At the r2SCAN level, Ti5NbGa4 [P4/mmm] shows a number of 4p electrons per gallium atom in filled states of 2.4 and a Ga 4p-band center vs. EF (occupied states) of -3.00 eV.